According to r2SCAN meta-GGA, C on N's site in Si2N2O [Cmc21] (net spin 1 μB at charge 0 and 0 μB at charge -1) (remark: such values missed their lab check) has a FWHM at 0 K of the luminescence from electron capture by a centre of charge 0 of 0.65 eV and a full width at half maximum of the emission band at 0 K for hole capture at charge -1 of 0.63 eV.